Task: estimate the GGA-PBE result for SrMg₃ in P6₃/mmc ((0001) plane strained biaxially by +2.25%, remaining dimensions unchanged) (remark: doubtful).
Answer: ΔE vs. the undeformed cell 4.317 meV per atom

Q: What does GGA-PBEsol give for W2VN3 in P-6 (on the lattice of Ta2VN3)?
A: The near-Fermi-level density of states (DOS, window half-width ≈ 0.2 eV) is 0.805 states/eV per atom.